DFT results

| Formula | Symmetry | System | Method | Remark | Mean electron mass [electron masses] |
|---|---|---|---|---|---|
| K2SnCl6 | P21/c | +2.4% biaxial strain in the (010) plane, other dimensions held | r2SCAN | - | 0.85 |
| Ge3SiO8 | C2 | +2% biaxial strain in the (001) plane | LDA | - | 0.48 |
| orthorhombic ordered W0.5Mo0.5S2 | Pmma | - | optB88-vdW | - | 0.67 |
| monoclinic Ge3Cl8 | P21/c | +1.6% uniaxial strain parallel to [010] | rev-vdW-DF2 | doubtful | 1.43 |
| orthorhombic Hf3SnO8 | Amm2 | - | LDA | - | 0.53 |
| cubic ZrSiO4 | F-43m | - | PBEsol | - | 0.67 |
| BiSb3Se3Te3 | - | two-dimensional structure, ε_biax = +1.2% in plane | PBEsol | - | 0.10 |
| orthorhombic SnGeSi2O8 | Cmm2 | - | PBEsol | - | 0.31 |
| monoclinic Ga4TeSe2S | Cm | (001)-plane biaxial strain: -1.2% | PBEsol | - | 0.17 |
| calcite-type ScBO3 | R-3c | +3.6% shear, axes [0001] and [1-100] | PBEsol | - | 1.35 |
| monoclinic ordered PbSe0.125Te0.875 | C2/m | uniaxial ε_[010] = +1.6%, ε_⊥ = 0 | PBE | - | 0.14 |
| monoclinic Mo4SSe5Te2 | Pm | -0.75% uniaxial strain parallel to [010] | LDA | doubtful | 0.54 |
| InGa3Al2N6 | P3m1 | -2.25% biaxial strain in the (0001) plane | PBEsol | - | 0.22 |
| monoclinic MoSeS | C2/m | (100)-plane biaxial strain: -1% | LDA | doubtful | 0.51 |
| rhombohedral ordered GeS0.4Se0.6 | R-3m | constrained to the Sn5S2Se3 lattice | PBE | doubtful | 0.15 |
| hexagonal La2O3 | P-3m1 | -2% biaxial strain in the (0001) plane | PBEsol | - | 1.24 |